O interstitial near the amorphous HfO2/amorphous InGaZn4O7 interface, within amorphous HfO2, 1.2 Å off interface 1, attached to 2 O in charge state q = +2, to 2 Hf and 1 Zn in charge state q = -2
functional: r2SCAN
remark: one site in one model; a metastable level in HSE06; the glass itself may hold the carrier; includes a wider rearrangement of the stack; the defect moves or rebonds away from this site; the same calculation in HSE06 missed its lab check
Fermi level above the amorphous InGaZn4O7 VBM at which charge states -1 and -2 have equal formation energy: 0.96 eV

Si(nPr)Cl3 adsorbed on 4H-SiC(0001), with one OH on each top Si atom, coverage 1.02 per nm², intact
functional: r2SCAN+rVV10
remark: not checked against measurements; an idealized termination
electronic adsorption energy ΔE_ads, exothermic negative: -0.55 eV

gaseous AlF3(thf), name: trifluoro(tetrahydrofuran)aluminium
functional: binary-encounter-Bethe (BEB) theory on Hartree-Fock orbitals with an ωB97M-V threshold
remark: not checked against measurements
total EI cross section (100 eV): 14.8 Å²
total EI cross section (200 eV): 12.8 Å²
total EI cross section (500 eV): 8.04 Å²
total EI cross section (1000 eV): 5.02 Å²

Cu solute at a symmetric Σ11 (332)/[1-10] tilt boundary in BCC Mo, sitting substitutionally on Mo positions, solute excess counted as 1.07 solute atoms per nm²
functional: PBEsol + Landauer transport
remark: the same calculation in r2SCAN missed its lab check on pure metals' clean boundaries; may not be converged
change in specific resistance relative to the clean grain boundary: -0.085 fΩ m²
RA product: 0.801 fΩ m²
mean electron reflectance: 50.0 %
Landauer conductance per unit area: 0.6240 ×10¹⁵ S/m²

gaseous GeH(OH), name: hydrido(hydroxo)germanium
functional: ωB97M-V without VV10//ωB97X-D3(BJ)
remark: not checked against measurements
mean static electronic polarisability: 5.85 Å³

freestanding HfO2 membrane with (010) faces and 6 cation layers, derived from the polar oIII polymorph (Pca2_1), polar axis: c, adsorbed HCl: 2 per face, cell area: 26 Å²
functional: r2SCAN on r2SCAN+rVV10 geometries
remark: not checked against measurements
surface energy γ (mean of both faces, relative to the crystal and free HCl at 0 K): -0.2 J m⁻²
energy with respect to the bulk monoclinic (P21/c) phase and isolated HCl at 0 K: 2.8 meV per cation
relative energy of the parent bulk polymorph, referenced to bulk monoclinic P21/c: 61.7 meV per cation
energy of adsorption on the initially bare film, per HCl (negative when energetically favoured): -1.885 eV

amorphous HfO2 on amorphous InGaZnO4, O atom (bonded to 1 Ga at 1.83 Å and 2 In at 2.02 to 2.21 Å; 2.8 Å from the defect's centre; 5.1 Å into the amorphous InGaZnO4 from the interface) at an O vacancy (charge +2; 5.2 Å into the amorphous InGaZnO4 from the interface) in a stack
functional: HSE06 ΔSCF
remark: atoms' shifts narrowly missed their lab check; one small model of the interface; includes a wider rearrangement of the stack; atoms move off their sites
O 1s BE shift (reference: mean peak position inside the amorphous InGaZnO4, defect absent): 0.18 eV

SiH2F2 adsorbed on Si-terminated ZrSi2(021) (axes c < a < b)
functional: rev-vdW-DF2
adsorption zero-point energy difference, adsorbed minus free state: 0.02 eV
Bader net charge Q_ads: -0.12 e
adsorbate-induced work function change, one adsorbate per 0.92 nm²: 0.26 eV
maximum harmonic vibrational wavenumber of the adsorbate: 2241 cm-1

AlCl3 on amorphous Ta2O5 with 4.7 OH/nm², molecular adsorption, coverage 0.79 nm⁻²
functional: r2SCAN+rVV10
remark: not checked against measurements; partly dissociated, with a bond stretched by over 18%; one small patch, and a learned potential made the glass; the surface is metastable, as it has a lower form
adsorption energy per half Al2Cl6 molecule consumed, free Al2Cl6 as reference: -1.91 eV

amorphous mixed oxide of indium, gallium and zinc in the atomic proportions 3:1:1, O atom (bonded to 1 In and 3 Zn at 1.96 to 2.14 Å), pristine structure from quench run 4
functional: r2SCAN
remark: such values missed their lab check; a learned potential made the glass
C_Q (e²qQ/h) of ¹⁷O: 3.46 MHz
asymmetry η_Q of the quadrupole coupling tensor: 0.24

adsorbed CHC layer on the Si-terminated (021) surface of C49-phase TiSi2 (lattice constants a < c < b), surface cell area 1.36 nm²
functional: optB88-vdW//rev-vdW-DF2
remark: not checked against measurements; the surface itself rearranges
mean formation energy per adsorbate at 15.5 per nm², against CH4(g) and H2(g): 3.58 eV

amorphous SiO2 surface with an OH density of 4.1 nm⁻², reaction [C11H19O2]* + Hf(NMe2)4 → NMe2* + [C11H19O2]Hf(NMe2)3 (Hf(NMe2)4 = tetrakis(dimethylamido)hafnium) at a full inhibitor layer of 2,2,6,6-tetramethyl-3,5-heptanedione (enol) (bound by Hthd + OH* → C11H19O2* + H2O; 1.4 per nm²), 1.45 nm² supercell
functional: HSE06-D3(BJ)//r2SCAN+rVV10
remark: not checked against measurements; a higher saddle may lie on the way; one patch of a glass that a learned potential made; the reference layer relaxed to a lower form; the slab has a lower form
saddle-point energy relative to the isolated reactants: 2.57 eV
activation barrier relative to the adsorbed state: 3.46 eV

a-InGaZnO4 at a low density of 4.75 g/cm³, In atom (neighbours O at 2.04, 2.06, 2.10 and 2.10 Å; nearest metal Zn at 3.03 Å; 4.46 Å from the defect) at an O vacancy (charge +1; the missing O was bonded to 2 In and 1 Ga; nearest metals In at 1.6 Å, Ga at 1.9 Å, Zn at 2.5 Å, In at 2.8 Å and Ga at 3.0 Å)
functional: HSE06 on r2SCAN geometries
remark: not checked against measurements; a learned potential made the glass; this method's Ga and In couplings were 30 to 70% too small in two measured radicals; the isotropic part lacks core polarization; this form is never the stable one in HSE06
isotropic part of the ¹¹⁵In hyperfine tensor: 83.0 MHz
A_min(¹¹⁵In) (hyperfine principal value of smallest magnitude): 79.0 MHz
principal hyperfine parameter A_ii of ¹¹⁵In (second largest in magnitude): 80.0 MHz
principal hyperfine parameter A_ii of ¹¹⁵In (largest in magnitude): 92.0 MHz

PtSi in Pnma, randomly placed interstitial O atoms, 6.0 per 100 lattice sites
functional: PBEsol
remark: the perfect host distorts too; part may come from the host's own distortion; many defects may have changed form on relaxing
root-mean-square displacement of atoms from their ideal lattice positions: 0.29 Å
largest principal strain against the perfect crystal at equal volume (in any cell, uncertain by up to 2 points): 2.2 %
average number of Si neighbors per interstitial atom: 2
average number of Pt neighbors per interstitial atom: 0.4

RhCl* on I-precovered Rh(111), 4.0 I nm⁻², surface cell area 1.01 nm²
functional: rev-vdW-DF2
Bader net charge Q_ads: -0.31 e
change in surface work function after adsorption: 0.13 eV
maximum harmonic vibrational wavenumber of the adsorbate: 249 cm-1

gaseous SnMe3(NC4H8), NC4H8: pyrrolidino
functional: PBE0-D3(BJ)
minimum Sn-C distance from the central atom to a ligand: 2.140 Å
maximum Sn-C distance between the central atom and its ligands: 2.152 Å
d(Sn-N), centre to ligand: 2.043 Å
IAO charge on the central Sn: 1.28 e
q(Sn) of the central atom from Bader analysis: 1.74 e

an O vacancy in amorphous Ga-Zn oxide (Ga:Zn = 1:2), 156-atom sample no. 4
functional: DD-PBE0 + transition-state theory with r2SCAN prefactors
remark: a learned potential made the glass; not checked against measurements; the highest saddle's energy is only estimated
log10 of the defect diffusion coefficient in cm²/s at 100 °C, with the Fermi level at the CBM and trapping at charge 0: -41.2
log10 of the defect diffusion coefficient in cm²/s at 200 °C, with the Fermi level at the CBM and trapping at charge 0: -32.4
log10 of the defect diffusion coefficient in cm²/s at 300 °C, with the Fermi level at the CBM and trapping at charge 0: -26.7
log10 of the defect diffusion coefficient in cm²/s at 400 °C, with the Fermi level at the CBM and trapping at charge 0: -22.7

amorphous In-Ga-Zn oxide (In:Ga:Zn = 2:3:1), H atom (neighbours Ga at 1.69 Å (which has 4 O), In at 1.94 Å (5 O); nearest O at 2.55 and 2.56 Å) at an O vacancy holding one H (charge +1; as H on metal; the missing O was bonded to 1 In and 2 Ga; nearest metals Ga at 2.0 Å, In at 2.0 Å, Ga at 2.4 Å, Ga at 3.5 Å and Zn at 3.5 Å)
functional: r2SCAN
remark: such values missed their lab check, which had only other elements; a learned potential made the glass
C_Q(²H): 0.066 MHz
asymmetry η_Q of the quadrupole coupling tensor: 0.21

polar orthorhombic (Pca21) Hf0.5Zr0.5O2 with Zn on 3.12% of the cation sites and compensating vacancies on 1.56% of the O sites, (111) film at -2% biaxial strain, one quasi-random Zr16Hf15ZnO63 cell, single domain, axis 1 the long one and 3 along the polarization as counted from fluorite
functional: r2SCAN+rVV10
remark: not checked against measurements
piezoelectric tensor element e33: -1.91 C/m²
piezoelectric tensor element e31: -1.25 C/m²
piezoelectric tensor element e32: -1.81 C/m²
piezoelectric tensor element e15: -0.18 C/m²
piezoelectric tensor element e24: 0.67 C/m²

amorphous mixed oxide of indium, gallium and zinc in the atomic proportions 2:1:3, In atom (neighbours O at 2.03, 2.17, 2.20 and 2.27 Å; nearest metal Zn at 2.78 Å; 1.98 Å from the defect) with the most spin in its sphere at an O vacancy (charge +1; the missing O was bonded to 1 In and 2 Zn; nearest metals Zn at 1.6 Å, In at 2.0 Å, Zn at 2.5 Å, Zn at 3.3 Å and Zn at 3.4 Å)
functional: HSE06 on r2SCAN geometries
remark: not checked against measurements; a learned potential made the glass; the structure isn't a minimum in HSE06; it may ionize in a larger cell; this method's Ga and In couplings were 30 to 70% too small in two measured radicals; the isotropic part lacks core polarization; this form is never the stable one in HSE06
isotropic part of the ¹¹⁵In hyperfine tensor: 2504 MHz
A_min(¹¹⁵In) (hyperfine principal value of smallest magnitude): 2437 MHz
principal hyperfine parameter A_ii of ¹¹⁵In (second largest in magnitude): 2442 MHz
principal hyperfine parameter A_ii of ¹¹⁵In (largest in magnitude): 2635 MHz

dissociative electron ionisation of an isolated CoCl(OH) molecule into Co(OH)⁺, atomic chlorine and 2 outgoing electrons
functional: ωB97M-V//ωB97X-D3(BJ)
remark: not checked against measurements
thermochemical threshold at 0 K: 12.48 eV

porous organosilicate glass (SiCOH) with two methyl groups to three Si (modelled as Si27C18O45H54), one CH4 molecule, at one cell's bottleneck, centred 2.39 Å from the nearest atom of the undisturbed glass, closest contact H to O 2.29 Å
functional: PBE0-D3(BJ) on r2SCAN+rVV10 geometries
remark: not checked against measurements; the glass is a bond-switching model; a lower path may be missing; the top is approximate, as no saddle converged
permeation activation energy E_P (maximum along the most favorable pathway through the glass, measured from the free gas): -0.16 eV
activation energy for diffusion, from the most stable site to the top of the easiest path through the glass: 0.11 eV

Si segregant at the N-terminated Rh(111)/WC-type TaN(0001) coincidence interface, Γ = 1/1.00 atoms/nm², 16:13 interface supercell, twisted by 13.9°, TaN lattice strained 1.5% and 1.5%
functional: r2SCAN
remark: not checked against measurements; an idealized interface, with no sites tried inside the TaN; the host has moments that may be an artifact; the fracture surfaces are metastable
E_seg,FS (solute, bulk Rh substitutional site to TaN fracture surface, negative if bound): -0.14 eV

pair of neutral Ag and La atoms in vacuum, lowest-energy spin-unrestricted solution found
functional: scalar-relativistic PBE0
remark: unlike r2SCAN's
number of unpaired electrons (n_α − n_β) at r = 0.6 Å: 4